DFT (r2SCAN) gives the Σ51 (551)[1-10] symmetric tilt grain boundary in fluorite NiSi2 a shortest Ni-Ni contact of 2.96 Å, a shortest Ni-Si contact of 2.23 Å and a shortest Si-Si contact of 2.34 Å.